* orthorhombic Mn3CdO4 (space group Pmmm), on the lattice of Mg3CdO4: DFT-PBEsol net spin moment 1.77 μ_B/atom